First-principles data

Q: What does r2SCAN+U give for Li7Mn5O12 (No. 2)?
A: The separation of the two highest valence bands in the VBM spin channel is 0.00 eV.

Q: What does r2SCAN+U give for RbNa2UBr6 (No. 146)?
A: The separation of the two highest valence bands in the VBM spin channel is 0.00 eV and the energy spacing ΔE between the α- and β-spin valence-band tops is 2.38 eV.

Q: What does r2SCAN+rVV10 give for Rb2TcCl4F2 (No. 12)?
A: The separation of the two highest valence bands in the VBM spin channel is 0.02 eV.

Q: What does r2SCAN+rVV10 give for CsHoCoSe3 (No. 63)?
A: The separation of the two highest valence bands in the VBM spin channel is 0.12 eV.

Q: What does r2SCAN+rVV10 give for Na6AuBr8 (No. 139)?
A: The separation of the two highest valence bands in the VBM spin channel is 0.43 eV.

Q: What does r2SCAN+U give for La2MnCrO6 (P-1)?
A: The separation of the two highest valence bands in the VBM spin channel is 0.02 eV.

Q: What does r2SCAN+rVV10 give for ordered CuI0.5Br1.5 (No. 6)?
A: The separation of the two highest valence bands in the VBM spin channel is 0.28 eV.

Q: What does r2SCAN+U give for Ca3Mo2O7 (Cc)?
A: The separation of the two highest valence bands in the VBM spin channel is 0.01 eV.

Q: What does r2SCAN+rVV10 give for KNpCl5 (No. 15)?
A: The separation of the two highest valence bands in the VBM spin channel is 0.18 eV.

Q: What does r2SCAN+rVV10 give for K2CuCl3F (No. 38)?
A: The separation of the two highest valence bands in the VBM spin channel is 0.56 eV.

Task: estimate the r2SCAN meta-GGA result for Ba2YbBiO6 (No. 148).
Answer: separation of the two highest valence bands in the VBM spin channel 0.04 eV

Task: estimate the r2SCAN+U result for TiVO4 (Cmmm).
Answer: separation of the two highest valence bands in the VBM spin channel 0.00 eV

Q: What does r2SCAN+U+rVV10 give for Mg2NiI6 (No. 162)?
A: The separation of the two highest valence bands in the VBM spin channel is 0.00 eV.

Task: estimate the r2SCAN meta-GGA result for CsKIrF6 (No. 149).
Answer: separation of the two highest valence bands in the VBM spin channel 0.00 eV and energy spacing ΔE between the α- and β-spin valence-band tops 0.29 eV

Q: What does r2SCAN+rVV10 give for Na2PaBr6 (No. 163)?
A: The separation of the two highest valence bands in the VBM spin channel is 0.00 eV and the energy spacing ΔE between the α- and β-spin valence-band tops is 2.40 eV.

Task: estimate the r2SCAN+rVV10 result for MgMn3Te4 (No. 115).
Answer: separation of the two highest valence bands in the VBM spin channel 0.01 eV

Task: estimate the r2SCAN+U result for CrSbO4 (I41md).
Answer: separation of the two highest valence bands in the VBM spin channel 0.31 eV

Q: What does r2SCAN+rVV10 give for C8H20Cl4MoO2 (No. 14)?
A: The separation of the two highest valence bands in the VBM spin channel is 0.00 eV and the energy spacing ΔE between the α- and β-spin valence-band tops is 1.33 eV.

Q: What does r2SCAN+U+rVV10 give for Cs4FeO3 (No. 2)?
A: The separation of the two highest valence bands in the VBM spin channel is 0.01 eV.

Task: estimate the r2SCAN meta-GGA result for europium thiosilicate (No. 11).
Answer: separation of the two highest valence bands in the VBM spin channel 0.00 eV and energy spacing ΔE between the α- and β-spin valence-band tops 2.49 eV

Q: What does r2SCAN+rVV10 give for LiTlTcCl6 (No. 163)?
A: The separation of the two highest valence bands in the VBM spin channel is 0.00 eV.

Task: estimate the r2SCAN+U result for MgCo3MnO8 (No. 5).
Answer: separation of the two highest valence bands in the VBM spin channel 0.03 eV

Task: estimate the r2SCAN meta-GGA result for Ba2SrCu2HgO6 (No. 123).
Answer: separation of the two highest valence bands in the VBM spin channel 0.00 eV

Q: What does r2SCAN+U give for Ba6Mn5O16 (No. 64)?
A: The separation of the two highest valence bands in the VBM spin channel is 0.00 eV.